[HISS] Tl2HgSiTe4(001) surface (I-42m), film 17.5 angstroms in thickness (remark: doubtful: it includes the strain energy of another functional's geometry): surface energy = 0.65 J/m^2
[DFT (LDA)] CrRh (P4/mmm), (110) surface, 9.2 Å film (remark: doubtful: it includes the strain energy of another functional's geometry): surface energy = 4.35 J/m^2
[DFT-PBEsol] SrCuP(11-20) surface (P-6m2), film 14.1 angstroms in thickness: surface energy = 1.03 J/m^2
[DFT-PBEsol] Pt5Cu4 (I4/mmm), (100) surface, 4.0 Å film: surface energy = 2.04 J/m^2
[DFT (r2SCAN)] D023 MgAg3 (I4/mmm), (100) surface, 8.1 Å film: surface energy = 1.03 J/m^2
[PET-MAD-S 1.6 (machine-learned potential)] Al4N3P(11-20) surface (P3m1), film 4.9 angstroms in thickness: surface energy = 1.43 J/m^2
[DFT (r2SCAN)] HfPd5Cu2(100) surface (I4/mmm), film 4.0 angstroms in thickness: surface energy = 1.80 J/m^2
[PET-OMat-S (machine-learned potential)] YTlGeBr6 (P312), (11-20) surface, 10.8 Å film: surface energy = 0.14 J/m^2
[DFT (r2SCAN)] Si3CGe2(11-20) surface (P3m1), film 7.3 angstroms in thickness: surface energy = 0.79 J/m^2
[HSEsol] SrLa4Te5(100) surface (I4/mmm), film 4.5 angstroms in thickness (remark: doubtful: it includes the strain energy of another functional's geometry): surface energy = 0.76 J/m^2
[HSEsol] Mg8La(110) surface (I4/mmm), film 13.6 angstroms in thickness (remark: doubtful: it includes the strain energy of another functional's geometry): surface energy = 0.81 J/m^2
[HSE12s] RuNiSi(001) surface (Pnma), film 10.4 angstroms in thickness (remark: doubtful: it includes the strain energy of another functional's geometry): surface energy = 2.69 J/m^2